| formula | method | remark | E_ads (vs. isolated atom, negative = bound) [eV] |
|---|---|---|---|
| Cl_1 on Ta(110) | DFT (PBEsol) | not checked against measurements | -5.056 |
| one adsorbed Si atom on the bare (101̄0) surface of AlN | r2SCAN+rVV10 | not checked against measurements | -3.388 |
| a single Co adatom on Co(0001) with Sn in a quarter of its top layer | r2SCAN+rVV10 | this method missed its lab check on metal adatoms; the added element's arrangement is assumed | -3.658 |
| a single W adatom on one layer of pseudomorphic Al on Ru(0001) | DFT (PBEsol) | the same calculation in r2SCAN+rVV10 missed its lab check on metal adatoms; functionals disagree on its spin; the added element's arrangement is assumed | -4.542 |